First-principles data

At the DFT-r2SCAN level, the (101) surface of TaSi2 (I4/mmm) (ending in Si over Ta) shows an outer atoms move out from slab middle (Si) of -0.22 Å. According to DFT-r2SCAN, a (116) slab of magnesium platinum germanide (MgPt₇Ge₂) (I4/mmm, no. 139) (terminated by 2 Pt over Ge) has an outer atoms move out from slab middle (Pt) of -0.16 Å. At the DFT-r2SCAN level, a (111̄) slab of dicalcium ruthenate (Ca₂RuO₄) (P2₁/c, no. 14) (terminated by O over Ca) shows an outer atoms move out from slab middle (O) of -0.01 Å. According to DFT-r2SCAN, a (010) slab of cesium diuranate (Cs₂U₂O₇) (C2/m, no. 12) (terminated by Cs₂U₂O₇ over Cs₂U₂O₇) has an outer atoms move out from slab middle (Cs) of -0.20 Å and an outer atoms move out from slab middle (U) of -0.08 Å. According to DFT-r2SCAN, the (101) surface of CuAgGa4 (P4/mmm) (ending in Ga over Ga and CuAg) has an outer atoms move out from slab middle (Ga) of -0.14 Å. At the DFT-r2SCAN level, a (001) slab of Y₂Si₄CN₆ (P2₁/c, no. 14) (terminated by a half-occupied layer of N over N) shows an outer atoms move out from slab middle (N) of -0.09 Å. At the r2SCAN+rVV10 level, the (10-10) surface of BaO (P63/mmc) (ending in BaO over BaO) shows an outer atoms move out from slab middle (Ba) of 0.04 Å and an outer atoms move out from slab middle (O) of -0.18 Å. According to DFT-r2SCAN, a (001) slab of ThCr2Si2-type SrCo₂Si₂ (terminated by a half-occupied layer of Sr over Si) has an outer atoms move out from slab middle (Sr) of -0.14 Å. At the DFT-r2SCAN level, a (101̄1) slab of hcp thallium metal (terminated by Tl over Tl) shows an outer atoms move out from slab middle (Tl) of -0.03 Å. According to DFT-r2SCAN, a (101) slab of ThCr2Si2-type SrPd₂Sb₂ (terminated by a half-occupied layer of Sr over Pd) has an outer atoms move out from slab middle (Sr) of -0.40 Å. According to DFT-r2SCAN, a (100) slab of intermetallic Ti₂MnGa (P4/mmm, no. 123) (terminated by a half-occupied layer of Ti over MnGa) has an outer atoms move out from slab middle (Ti) of -0.22 Å. According to DFT-r2SCAN, a (011) slab of ordered W₀.₇₅Mo₀.₂₅ (P2/m, no. 10) (terminated by a half-occupied layer of Mo over W) has an outer atoms move out from slab middle (Mo) of -0.20 Å.